DFT results

Q: What does HSE06 hybrid DFT give for AlB3N4 (Cm, no. 8) (uniaxially strained by +1.6% along [100], zero transverse strain)?
A: The calculated electronic band gap is 3.9 eV.